Q: What does SCAN0 give for Sn₄PtNiFe₂Ta₄ [I4̄]?
A: The calculated direct band gap is 2.349 eV.

Task: estimate the TASK result for Cd₄PbTe₅ [R3m].
Answer: calculated direct band gap 1.973 eV

Task: estimate the HSE06 result for magnesium metasilicate orthopyroxene (+4.5% shear, axes [010] and [001]).
Answer: calculated direct band gap 6.680 eV
As measured, unstrained MgSiO3 (enstatite, Pbca) has a band gap of 8.8 eV (300 K, normal-incidence specular reflectance).

Task: estimate the r2SCAN result for Li2AgAsSeS3 [Cm].
Answer: calculated direct band gap 1.912 eV

Task: estimate the PBEsol result for SnZn₆S₃Se₄ [Cm].
Answer: calculated direct band gap 1.877 eV

Q: What does SCAN give for ZnSr₂PSb [Cmc2₁] (at 4 GPa)?
A: The calculated direct band gap is 0.465 eV.

Q: What does evGW0@r²SCAN give for C₄H₁₁NO₂S [Pmn2₁]?
A: The calculated direct band gap is 9.836 eV.

Q: What does HSE06 give for ScPb2TaO6 [P4/mbm] (-1% uniaxial strain along [100])?
A: The calculated direct band gap is 2.868 eV, the strain energy Es is 1.046 meV/atom and the uniaxial tensile stress (negative in compression) is -2.320 GPa.

Task: estimate the r2SCAN result for SnO [Pmn21] (+3.6% shear strain between [001] and [010]).
Answer: calculated direct band gap 2.330 eV
Measurements on unstrained SnO (P4/nmm) find a smallest direct gap of 2.27 eV.

Q: What does HSE06 give for AlInZn₃Se₆ [R3] ((0001) in-plane biaxial strain of -1.5%)?
A: The calculated direct band gap is 2.429 eV, the median photon energy hν for optical transitions is 6.527 eV, the strain energy Es is 3.432 meV/atom and the avg. in-plane stress (+ = tension) is -1.319 GPa.

Q: What does LDA give for ordered Sn₀.₂Ge₀.₈Te [Cm]?
A: The calculated direct band gap is 0.355 eV.

Task: estimate the rVV10 result for Pb₂SrBr₆ [R3̄m] (at the lattice parameters of CaPb₂Br₆).
Answer: calculated direct band gap 2.351 eV

Q: What does TASK give for dry ice (carbon dioxide) (at 1.5 GPa)?
A: The calculated direct band gap is 9.618 eV.

Task: estimate the HSE06 result for In₂LaCsCl₆ [R3].
Answer: calculated direct band gap 4.665 eV and harmonic average of the effective mass of holes over crystal directions 1.499 mₑ

Task: estimate the HSE06 result for Al8N7As [Fmm2].
Answer: calculated direct band gap 1.938 eV

Task: estimate the HSEsol result for AgLaSeSO₈ [P3m1] ((0001) in-plane biaxial strain of -1.2%).
Answer: calculated direct band gap 4.905 eV

Task: estimate the DD-r²SCANH result for SrGeP2O8 [C2/m] (+1.2% biaxial strain in the (001) plane).
Answer: calculated direct band gap 8.636 eV and median photon energy hν for optical transitions 16.78 eV

Task: estimate the TASK result for SnTiBa₂O₆ [P4/mmm] (+5.4% shear, axes [001] and [110]).
Answer: calculated direct band gap 3.682 eV

Task: estimate the rev-vdW-DF2 result for Al₆Te₂Se₃S [P3m1].
Answer: calculated direct band gap 1.311 eV

Task: estimate the HSE06 result for cobalt phosphoselenide [P2₁/c] (at 6 GPa).
Answer: calculated direct band gap 1.581 eV

Q: What does LAK give for NbTlBa₂O₆ [I4/m]?
A: The calculated direct band gap is 2.945 eV.

Task: estimate the DD-r²SCANH result for Pb₃SeO₆ [R3̄].
Answer: calculated direct band gap 3.492 eV

Q: What does BLYP give for Zn₅CdO₆ [P3m1]?
A: The calculated direct band gap is 0.389 eV.

Q: What does GW (G0W0 from PBE) give for strontium chloride [Pnnm]?
A: The calculated direct band gap is 7.995 eV.
As measured, SrCl2 (Fm-3m) has a band gap of 7.5 eV.